## rhombohedral Na4Y3TiS8 (R-3m)
DFT (r2SCAN) results
electron density of states mass: 3.8 m_e
effective density of conduction states at 300 K: 1.8e+20 per cm³
distance to the next conduction band of its spin: 0.00 eV
hole mass: 6.3 m_e
hole density of states mass: 8.6 m_e
effective density of valence states at 300 K: 6.4e+20 per cm³

## triclinic CrSnSe2 (P1)
DFT (r2SCAN) results
electron density of states mass: 2.2 m_e
effective density of conduction states at 300 K: 8.2e+19 per cm³
distance to the next conduction band of its spin: 0.15 eV
hole mass: 0.93 m_e
hole density of states mass: 1.3 m_e
effective density of valence states at 300 K: 3.7e+19 per cm³

## orthorhombic SnClF (Pnma)
r2SCAN+rVV10 results
electron density of states mass: 0.97 m_e
effective density of conduction states at 300 K: 2.4e+19 per cm³
distance to the next conduction band: 0.39 eV
hole mass: 4.6 m_e
hole density of states mass: 8.7 m_e
effective density of valence states at 300 K: 6.4e+20 per cm³

## monoclinic ZnFe2F6 (P21/c)
r2SCAN+U results
electron density of states mass: 0.53 m_e
effective density of conduction states at 300 K: 9.8e+18 per cm³
distance to the next conduction band of its spin: 0.80 eV
hole density of states mass: 36 m_e
effective density of valence states at 300 K: 5.5e+21 per cm³
distance to the next valence band of its spin: 0.00 eV

## LaClF2 (Cmcm)
DFT (r2SCAN) results
electron density of states mass: 22 m_e
effective density of conduction states at 300 K: 2.6e+21 per cm³
distance to the next conduction band: 0.00 eV
hole mass: 3.0 m_e
hole density of states mass: 10 m_e
effective density of valence states at 300 K: 7.9e+20 per cm³

## monoclinic NaLiIn2I4 (P2/m)
r2SCAN+rVV10 results
electron density of states mass: 0.47 m_e
effective density of conduction states at 300 K: 8e+18 per cm³
distance to the next conduction band: 0.22 eV
hole mass: 0.53 m_e
hole density of states mass: 0.68 m_e
effective density of valence states at 300 K: 1.4e+19 per cm³

## monoclinic Cs3RuF6 (C2/m)
DFT (r2SCAN) results
electron density of states mass: 19 m_e
effective density of conduction states at 300 K: 2.1e+21 per cm³
distance to the next conduction band of its spin: 1.80 eV
distance to the conduction bottom of the other spin: 1.53 eV
hole density of states mass: 19 m_e
effective density of valence states at 300 K: 2e+21 per cm³

## Sr4EuCl10 (I4/mmm)
r2SCAN+rVV10 results
electron density of states mass: 0.70 m_e
effective density of conduction states at 300 K: 1.5e+19 per cm³
distance to the next conduction band of its spin: 0.07 eV
distance to the conduction bottom of the other spin: 0.24 eV
hole density of states mass: 10 m_e
effective density of valence states at 300 K: 8.4e+20 per cm³

## cuprite (Cu2O)
DFT (r2SCAN) results
electron density of states mass: 0.94 m_e
effective density of conduction states at 300 K: 2.3e+19 per cm³
distance to the next conduction band: 0.65 eV
hole mass: 1.6 m_e
hole density of states mass: 3.7 m_e
effective density of valence states at 300 K: 1.8e+20 per cm³
experimental value: hole mass 0.58 m_e (cyclotron resonance)

## tetragonal Na2FeF6 (I4/mmm)
r2SCAN+U results
electron density of states mass: 0.84 m_e
effective density of conduction states at 300 K: 1.9e+19 per cm³
distance to the conduction bottom of the other spin: 1.94 eV
hole mass: 5.0 m_e
hole density of states mass: 6.6 m_e
effective density of valence states at 300 K: 4.2e+20 per cm³

## monoclinic CuPdBr4 (C2/m)
r2SCAN+rVV10 results
electron density of states mass: 8.3 m_e
effective density of conduction states at 300 K: 6e+20 per cm³
distance to the next conduction band of its spin: 0.02 eV
hole mass: 1.7 m_e
hole density of states mass: 2.1 m_e
effective density of valence states at 300 K: 7.4e+19 per cm³

## monoclinic K3Bi2ScTe6 (C2/m)
r2SCAN+rVV10 results
electron density of states mass: 2.5 m_e
effective density of conduction states at 300 K: 1e+20 per cm³
distance to the next conduction band: 0.11 eV
hole mass: 0.74 m_e
hole density of states mass: 4.7 m_e
effective density of valence states at 300 K: 2.5e+20 per cm³

## C8H8Br2F2 (P21/c)
r2SCAN+rVV10 results
electron density of states mass: 3.6 m_e
effective density of conduction states at 300 K: 1.7e+20 per cm³
distance to the next conduction band: 0.00 eV
hole mass: 7.4 m_e
hole density of states mass: 9.9 m_e
effective density of valence states at 300 K: 7.8e+20 per cm³

## BaCaS2 (R-3m)
r2SCAN+rVV10 results
electron density of states mass: 1.1 m_e
effective density of conduction states at 300 K: 2.8e+19 per cm³
distance to the next conduction band: 3.03 eV
hole mass: 0.90 m_e
hole density of states mass: 0.90 m_e
effective density of valence states at 300 K: 2.1e+19 per cm³

## monoclinic K2ScPuS4 (P2/m)
r2SCAN+rVV10 results
electron density of states mass: 14 m_e
effective density of conduction states at 300 K: 1.3e+21 per cm³
distance to the next conduction band of its spin: 0.04 eV
hole mass: 22 m_e
hole density of states mass: 8.8 m_e
effective density of valence states at 300 K: 6.5e+20 per cm³

## KCuIrBr6 (C2)
r2SCAN+rVV10 results
electron density of states mass: 5.1 m_e
effective density of conduction states at 300 K: 2.9e+20 per cm³
distance to the next conduction band of its spin: 1.78 eV
distance to the conduction bottom of the other spin: 1.82 eV
hole mass: 4.0 m_e
hole density of states mass: 2.9 m_e

## elpasolite Cs2KAlF6
DFT (r2SCAN) results
electron density of states mass: 0.46 m_e
effective density of conduction states at 300 K: 7.8e+18 per cm³
distance to the next conduction band: 0.78 eV
hole mass: 27 m_e
hole density of states mass: 45 m_e
effective density of valence states at 300 K: 7.6e+21 per cm³

## tetragonal Ra3VO5 (I4/mcm)
r2SCAN+U results
electron density of states mass: 5.4 m_e
effective density of conduction states at 300 K: 3.1e+20 per cm³
distance to the next conduction band of its spin: 0.47 eV
hole mass: 37 m_e
hole density of states mass: 23 m_e
effective density of valence states at 300 K: 2.8e+21 per cm³

## trigonal Ag2GaCrO4 (P-3m1)
r2SCAN+U results
electron density of states mass: 0.55 m_e
effective density of conduction states at 300 K: 1e+19 per cm³
distance to the next conduction band of its spin: 0.75 eV
hole mass: 2.2 m_e
hole density of states mass: 5.1 m_e
effective density of valence states at 300 K: 2.9e+20 per cm³

## triclinic C10H9Cl2NO3 (P-1)
r2SCAN+rVV10 results
electron density of states mass: 7.4 m_e
effective density of conduction states at 300 K: 5.1e+20 per cm³
distance to the next conduction band: 0.04 eV
hole mass: 10 m_e
hole density of states mass: 11 m_e
effective density of valence states at 300 K: 8.6e+20 per cm³

## monoclinic Na2ZnO2 (P21/c)
DFT (r2SCAN) results
electron density of states mass: 0.33 m_e
effective density of conduction states at 300 K: 4.8e+18 per cm³
distance to the next conduction band: 2.60 eV
hole mass: 2.9 m_e
hole density of states mass: 3.3 m_e
effective density of valence states at 300 K: 1.5e+20 per cm³

## tetragonal Li3AgO3 (P42/mnm)
DFT (r2SCAN) results
electron density of states mass: 2.6 m_e
effective density of conduction states at 300 K: 1e+20 per cm³
distance to the next conduction band: 0.00 eV
hole mass: 2.3 m_e
hole density of states mass: 3.7 m_e
effective density of valence states at 300 K: 1.8e+20 per cm³

## Bi2InGaO6 (P21/c)
DFT (r2SCAN) results
electron density of states mass: 2.2 m_e
effective density of conduction states at 300 K: 8e+19 per cm³
distance to the next conduction band: 0.03 eV
hole mass: 2.1 m_e
hole density of states mass: 5.6 m_e
effective density of valence states at 300 K: 3.3e+20 per cm³

## monoclinic Na2PdH2F8 (C2/m)
DFT (r2SCAN) results
electron density of states mass: 7.7 m_e
effective density of conduction states at 300 K: 5.4e+20 per cm³
distance to the next conduction band: 0.20 eV
hole mass: 34 m_e
hole density of states mass: 34 m_e
effective density of valence states at 300 K: 4.9e+21 per cm³